With GGA-PBEsol, we obtain for ordered InP<sub>0.25</sub>As<sub>0.75</sub> (space group Pmm2) a ρ of 5.390 g/cc, an average distance from each atom to its closest neighbor of 2.595 angstrom, a lattice constant a of 4.270 angstrom, a b of 8.555 angstrom, a lattice parameter c of 6.029 angstrom and a mean distance d<sub>avg</sub> of the 4 nearest atoms from the In site of 2.615 angstrom.
Calculations on NiO (space group P4/nmm) with rev-vdW-DF2 yield a ρ of 5.987 g/cc, an average distance from each atom to its closest neighbor of 1.902 angstrom, a lattice constant a of 3.719 angstrom, a lattice parameter c of 2.995 angstrom and a mean distance d<sub>avg</sub> of the 4 nearest atoms from the Ni site of 1.902 angstrom. Measurements on NiO (bunsenite, Fm-3m) find a density of 6.809 g/cm³ (X-ray).
With GGA-PBE, we obtain for NaTl (space group Fd-3m) (+3% biaxial strain in the (110) plane) a ρ of 6.402 g/cc, an average distance from each atom to its closest neighbor of 3.310 angstrom, a shortest Tl nearest-neighbour distance of 3.305 angstrom, a longest Tl–neighbour distance in the first coordination sphere of 3.440 angstrom and a strain perpendicular to the (110) plane of -2.100 %.
With rev-vdW-DF2, we obtain for Pb<sub>4</sub>SiC<sub>3</sub> (space group P3m1) a ρ of 8.819 g/cc, an average distance from each atom to its closest neighbor of 2.269 angstrom, a lattice constant a of 3.717 angstrom, a lattice parameter c of 14.05 angstrom and a mean distance d<sub>avg</sub> of the 3 nearest atoms from the Pb site of 2.456 angstrom.
With GGA-PBE, we obtain for B20 NiSi (space group P2<sub>1</sub>3) a ρ of 6.247 g/cc, an average distance from each atom to its closest neighbor of 2.366 angstrom, a lattice constant a of 4.519 angstrom and a mean distance d<sub>avg</sub> of the 13 nearest atoms from the Ni site of 2.588 angstrom. When NiSi (Pnma) is measured, the density is 5.99 g/cm³.
With GGA-PBEsol, we obtain for CuMnV<sub>2</sub>Te<sub>7</sub> (space group C2) a ρ of 6.200 g/cc, an average distance from each atom to its closest neighbor of 2.589 angstrom, a lattice constant a of 7.213 angstrom, a b of 11.86 angstrom, a lattice parameter c of 7.090 angstrom and a lattice angle β of the conventional cell of 100.3 deg.
With r²SCAN+rVV10, we obtain for CdSnO<sub>2</sub> (space group P-6m2) a ρ of 6.521 g/cc, an average distance from each atom to its closest neighbor of 2.103 angstrom, a lattice constant a of 3.657 angstrom, a lattice parameter c of 11.57 angstrom and a mean first-shell distance ⟨R⟩ for the O site of 2.258 angstrom.
With r²SCAN, we obtain for KScZr<sub>2</sub>O<sub>6</sub> (space group Pmm2) a ρ of 4.183 g/cc, an average distance from each atom to its closest neighbor of 2.079 angstrom, a lattice constant a of 3.618 angstrom, a b of 7.947 angstrom, a lattice parameter c of 5.005 angstrom and a mean distance d<sub>avg</sub> of the 5 nearest atoms from the Zr site of 2.031 angstrom.
With r²SCAN+D3(BJ), we obtain for LiCH3S3 (space group Pna21) a ρ of 1.362 g/cc, an average distance from each atom to its closest neighbor of 1.500 angstrom, a lattice constant a of 11.96 angstrom, a b of 8.033 angstrom, a lattice parameter c of 5.998 angstrom and a mean first-shell distance ⟨R⟩ for the S site of 1.514 angstrom.
With GGA-PBE, we obtain for Au<sub>3</sub>Fe (space group C2/m) a ρ of 16.07 g/cc, an average distance from each atom to its closest neighbor of 2.781 angstrom, a lattice constant a of 9.533 angstrom, a b of 2.863 angstrom, a lattice parameter c of 4.993 angstrom and a lattice angle β of the conventional cell of 101.3 deg.
Calculations on Sn<sub>3</sub>STe<sub>2</sub> (space group P3m1) (P3m1 configuration, 33% heteroatomic pairs) with GGA-PBE yield a ρ of 5.931 g/cc and an average distance from each atom to its closest neighbor of 3.067 angstrom.
Calculations on Nb4S3Se4Te (space group P3m1) with r²SCAN+D3(BJ) yield a ρ of 5.810 g/cc, an average distance from each atom to its closest neighbor of 2.560 angstrom, a lattice constant a of 3.434 angstrom, a lattice parameter c of 25.50 angstrom and a mean distance d<sub>avg</sub> of the 6 nearest atoms from the Nb site of 2.576 angstrom.
Calculations on In2GaAlSb4 (space group Pm) with GGA-PBE yield a ρ of 5.089 g/cc, an average distance from each atom to its closest neighbor of 2.738 angstrom, a lattice constant a of 7.463 angstrom, a b of 4.527 angstrom, a lattice parameter c of 7.856 angstrom and a lattice angle β of the conventional cell of 90.02 deg.
Calculations on RuNb<sub>3</sub>O<sub>8</sub> (space group Immm) with r²SCAN yield a ρ of 6.095 g/cc, an average distance from each atom to its closest neighbor of 2.007 angstrom, a lattice constant a of 5.890 angstrom, a b of 6.849 angstrom and a lattice parameter c of 6.858 angstrom.
Calculations on InSb (space group P4/mmm) with GGA-PBEsol yield a ρ of 7.003 g/cc, an average distance from each atom to its closest neighbor of 3.028 angstrom, a lattice constant a of 3.028 angstrom, a lattice parameter c of 6.118 angstrom and a mean distance d<sub>avg</sub> of the 6 nearest atoms from the In site of 3.038 angstrom. Experimentally, InSb (cubic, F-43m) has a density of 5.78 g/cm³.
Calculations on ordered GaSe<sub>0.5</sub>S<sub>0.5</sub> (space group Pmn2<sub>1</sub>) with GGA-PBEsol yield a ρ of 4.399 g/cc, an average distance from each atom to its closest neighbor of 2.385 angstrom, a lattice constant a of 3.720 angstrom, a b of 9.352 angstrom, a lattice parameter c of 5.436 angstrom and a mean distance d<sub>avg</sub> of the 4 nearest atoms from the Ga site of 2.405 angstrom.
Calculations on HfSi<sub>2</sub> (space group Immm) with GGA-PBEsol yield a ρ of 8.291 g/cc, an average distance from each atom to its closest neighbor of 2.674 angstrom, a lattice constant a of 3.106 angstrom, a b of 3.395 angstrom, a lattice parameter c of 8.913 angstrom and a shortest Hf–X distance (X any atom) of 2.812 angstrom. In the lab, HfSi2 (orthorhombic, Cmcm) shows a density of 8.03 g/cm³ (theoretical (X-ray) density).
Calculations on Zr3NbN4 (space group P-6m2) with r²SCAN yield a ρ of 7.511 g/cc, an average distance from each atom to its closest neighbor of 2.254 angstrom, a lattice constant a of 3.127 angstrom, a lattice parameter c of 11.03 angstrom and a mean distance d<sub>avg</sub> of the 6 nearest atoms from the Nb site of 2.233 angstrom.
With r²SCAN, we obtain for TaSbO<sub>5</sub> (space group Cmcm) a ρ of 4.986 g/cc, an average distance from each atom to its closest neighbor of 1.890 angstrom, a lattice constant a of 7.446 angstrom, a b of 9.205 angstrom, a lattice parameter c of 7.439 angstrom and a mean distance d<sub>avg</sub> of the 5 nearest atoms from the Sb site of 1.894 angstrom.
With GGA-PBE, we obtain for TiMoCoNi (space group F-43m) a ρ of 8.343 g/cc, an average distance from each atom to its closest neighbor of 2.566 angstrom, a lattice constant a of 5.926 angstrom and a mean distance d<sub>avg</sub> of the 8 nearest atoms from the Ni site of 2.566 angstrom.
Calculations on SrCaZr2O6 (space group P4/mmm) with LDA yield a ρ of 4.960 g/cc, an average distance from each atom to its closest neighbor of 2.209 angstrom, a lattice constant a of 5.772 angstrom, a lattice parameter c of 4.081 angstrom and a mean distance d<sub>avg</sub> of the 6 nearest atoms from the Zr site of 2.041 angstrom.
Calculations on Sr<sub>2</sub>ZrSnO<sub>6</sub> (space group Amm2) with GGA-PBEsol yield a ρ of 5.794 g/cc, an average distance from each atom to its closest neighbor of 2.189 angstrom, a lattice constant a of 8.155 angstrom, a b of 5.813 angstrom, a lattice parameter c of 5.817 angstrom and a mean distance d<sub>avg</sub> of the 4 nearest atoms from the Sn site of 2.033 angstrom.
Calculations on In<sub>2</sub>AuCl<sub>3</sub> (space group P-3m1) (3 GPa) with GGA-PBEsol yield a ρ of 6.065 g/cc, an average distance from each atom to its closest neighbor of 2.856 angstrom, a shortest In nearest-neighbour distance of 2.988 angstrom, a longest In–neighbour distance in the first coordination sphere of 3.025 angstrom and a dilatation ΔV/V of -7.038 %.
Calculations on ordered GaSe<sub>0.75</sub>S<sub>0.25</sub> (space group P3m1) with PBE+D3(BJ) yield a ρ of 4.768 g/cc, an average distance from each atom to its closest neighbor of 2.445 angstrom, a lattice constant a of 3.739 angstrom, a lattice parameter c of 15.76 angstrom and a mean distance d<sub>avg</sub> of the 4 nearest atoms from the Ga site of 2.452 angstrom.